Si2N2O [Cmc21], B on Si's site next to O on N's site, charge 0, C1 symmetry by PBEsol at r2SCAN's lattice → length of the defect's B-O bond 1.387 Å, mean separation of the defect's oxygen atom from 2 neighbouring silicon atoms 1.654 Å